formula & case & functional & remark & result \\
\hline
reaction H2* → 2 H* on Ir(111) precovered with 2.5 (MeCp) per nm² & cell cross-section 1.61 nm^2 & rev-vdW-DF2 & this method missed its lab check on clean surfaces' barriers; the saddle is mainly another motion than the bond's breaking & activation energy from the adsorbed reactant 0.35 eV; E_a,rev (from separately adsorbed products) 1.15 eV; E_TS − E(gas-phase reactant) 0.28 eV \\
reaction MoCp(CO)2* → MoCp(CO)* + CO* on Mo(111) & - & optB88-vdW//rev-vdW-DF2 & the same calculation in rev-vdW-DF2 missed its lab check; the saddle has no imaginary mode on a rigid slab & activation energy from the adsorbed reactant 0.27 eV \\
BOC(CH3)(CHC(CH3)(O))* → acac* + B* on the Rh(111) surface & acac: acetylacetonate & rev-vdW-DF2 & this method missed its lab check; a much lower path may exist & activation energy from the adsorbed reactant 1.56 eV \\
CH2N* → HCN* + H* on the Al-terminated Al3Ti(110) surface & - & optB88-vdW//rev-vdW-DF2 & the same calculation in rev-vdW-DF2 missed its lab check & activation energy from the adsorbed reactant 1.16 eV \\
surface reaction CH3I_ads → CH3_ads + I_ads on IrAl(110), Al/Ir termination & - & r²SCAN+rVV10//rev-vdW-DF2 & the same calculation in rev-vdW-DF2 missed its lab check & activation energy from the adsorbed reactant 0.95 eV; E_TS − E(gas-phase reactant) -0.14 eV \\
the reaction CH3* → CH2* + H* on Al-terminated θ-CuAl2(001) precovered with 4.1 CH3 per nm² & 1.46 nm² cell & optB88-vdW//rev-vdW-DF2 & the same calculation in rev-vdW-DF2 missed its lab check on clean surfaces' barriers; the surface itself rearranges & activation energy from the adsorbed reactant 1.53 eV; E_a,rev (from separately adsorbed products) 1.73 eV; coverage-induced shift of the transition-state energy from its clean-surface value, both relative to the gas phase -0.02 eV \\
surface reaction Al(CH3CH(CH2)CH3)F2(ads) → Al(CH3CH(CH2)CH3)F(ads) + F(ads) on aluminum-terminated Al3Ta(110) & - & rev-vdW-DF2 & this method missed its lab check & activation energy from the adsorbed reactant 0.75 eV; E_TS − E(gas-phase reactant) -1.51 eV \\
the reaction Al(Me-amd)* → Al* + Me-amd* on Al/Rh-terminated RhAl(110) & Me-amd: N,N'-dimethylacetamidinate & r²SCAN+rVV10//rev-vdW-DF2 & the same calculation in rev-vdW-DF2 missed its lab check; DFT didn't follow the whole path & activation energy from the adsorbed reactant 1.44 eV \\